Calculated properties

Q: What does r²SCAN give for Ba2H3Br (P-3m1) (on the lattice of Ba2H3I) (remark: without LO-TO splitting)?
A: The top optical phonon is 861 cm⁻¹.

Task: estimate the GGA-PBEsol result for Ca₄ClIN₂ (P-6m2) (under uniaxial strain of -2% in the [11-20] direction) (remark: without LO-TO splitting).
Answer: top optical phonon 494 cm⁻¹

Task: estimate the PET-MAD-S 1.6 (machine-learned potential) result for Cd₂S₃SeZn₂ (Pmm2) (remark: without LO-TO splitting).
Answer: top optical phonon 310 cm⁻¹

Task: estimate the r²SCAN result for CoCu₁₀Pt (C2/m) (under 6 GPa pressure) (remark: without LO-TO splitting).
Answer: top optical phonon 279 cm⁻¹

Q: What does r²SCAN give for CdS₂Sn (C2/m) (remark: without LO-TO splitting)?
A: The top optical phonon is 246 cm⁻¹.

Q: What does r2SCAN+rVV10 give for Ca₃Cl₃S₂SeTl₃ (Cm) (under uniaxial strain of -2% in the [100] direction) (remark: without LO-TO splitting)?
A: The top optical phonon is 261 cm⁻¹.

Q: What does GGA-PBEsol give for Au₂BaCaMg (I-4m2) (remark: without LO-TO splitting)?
A: The top optical phonon is 246 cm⁻¹.

Q: What does GGA-PBEsol give for O₄SnTi (I-4m2) (remark: without LO-TO splitting)?
A: The top optical phonon is 761 cm⁻¹.

Task: estimate the GGA-PBEsol result for cubic Laves phase Cr₂Nb (uniaxial strain ∥ [110]: +2.4%, transverse dimensions constant) (remark: without LO-TO splitting).
Answer: top optical phonon 397 cm⁻¹

Q: What does r²SCAN give for Al3B2Sb5 (R3m) (remark: without LO-TO splitting)?
A: The top optical phonon is 544 cm⁻¹.

Task: estimate the GGA-PBEsol result for BeHg₃S₄ (I-42m) (-0.5% isotropic strain within the (001) plane) (remark: without LO-TO splitting).
Answer: top optical phonon 511 cm⁻¹

In experiments on CuGaSe2 (chalcopyrite, I-42d) at ambient pressure, the highest zone-centre phonon is 273 cm⁻¹ (single crystal, E mode, Raman).
Task: estimate the PET-OMAD-S+D3(BJ) (machine-learned potential) result for CuGaSe₂ (Pm) (under 0.5 GPa pressure) (remark: without LO-TO splitting).
Answer: top optical phonon 268 cm⁻¹

Q: What does GGA-PBEsol give for Cu₂STe₂ (C2/m) (cell parameters taken from Ag₂Te₂S) (remark: doubtful: a control may not isolate what it is meant to, or may not be quite as described; without LO-TO splitting)?
A: The top optical phonon is 234 cm⁻¹.

Task: estimate the MACE-MPA-0 (machine-learned potential) result for CaNiRuSi₂ (I-4m2) (remark: without LO-TO splitting).
Answer: top optical phonon 326 cm⁻¹

Q: What does HISS give for In₂Se₄Zn (P-42m) (-2% isotropic strain within the (001) plane) (remark: without LO-TO splitting)?
A: The top optical phonon is 231 cm⁻¹.

Task: estimate the GGA-PBEsol result for AlSnZr₄ (I422) (remark: without LO-TO splitting).
Answer: top optical phonon 340 cm⁻¹

Task: estimate the GGA-PBEsol result for Cu₃Mg₂Sc₂ (R-3m) (remark: without LO-TO splitting).
Answer: top optical phonon 287 cm⁻¹

Task: estimate the EAM (force field) result for TaMoNiAl (F-43m) (remark: without LO-TO splitting).
Answer: top optical phonon 237 cm⁻¹

Q: What does LDA give for AsCdGeP (I2₁2₁2₁) (remark: without LO-TO splitting)?
A: The top optical phonon is 357 cm⁻¹.

Task: estimate the GGA-PBEsol result for ScIn3AlN5 (R3m) (+2% uniaxial strain along [1-100]) (remark: without LO-TO splitting).
Answer: top optical phonon 719 cm⁻¹

Task: estimate the PET-OMAD-S (machine-learned potential) result for AsNbZr (I4/mmm) (+0.8% isotropic strain within the (001) plane) (remark: without LO-TO splitting).
Answer: top optical phonon 246 cm⁻¹

Task: estimate the optPBE-vdW result for Br₆Na₂PTl (R-3) (remark: without LO-TO splitting).
Answer: top optical phonon 243 cm⁻¹

Task: estimate the GGA-PBEsol result for C₃Hf₂NTa₂ (Pmmm) (remark: without LO-TO splitting).
Answer: top optical phonon 712 cm⁻¹

Q: What does rVV10 give for AsTe (I4/mmm) (remark: without LO-TO splitting)?
A: The top optical phonon is 204 cm⁻¹.